DFT results

At the PBEsol level, Ca6MgCd3Al2 (space group I4mm) shows an average DOS within approximately ±0.4 eV of the Fermi level of 0.608 states/eV per atom, a GH of 24.15 GPa, an E_VRH of 59.07 GPa, a highest zone-center phonon frequency of the computed cell of 221.2 cm^-1, an excess enthalpy over a mechanical mixture of P4/mmm Ca3Mg2Al and P4/mmm Ca3Cd2Al of 0.895 meV per atom and a Voigt-Reuss-Hill Poisson ratio ν_VRH of 0.223.
According to PBEsol, orthorhombic Hf3GaN2 (space group Immm, no. 71) has an atomic volume of 14.0 Å3/atom.